Calculated properties

FeAuF6 [R-3] | TASK | magnetic moment 0.38 μB/atom
tetragonal Na2MnSnS4 [I-4, No. 82], under biaxial strain of +1% in the (001) plane | r2SCAN+rVV10 (remark: doubtful: it relaxed to a cell whose proportions differ from the given one's by over 8%) | magnetic moment 0.00 μB/atom